Computed values

PBEsol predicts that TiSnTe (P4/nmm, tetragonal) has a mass per unit volume of 7.51 g/cm3 and a DOS at the Fermi level of 0.38 per eV per atom.

r2SCAN predicts that YThB2N2 (Amm2, orthorhombic) has a ρ(300 K) of 11 μΩ·cm.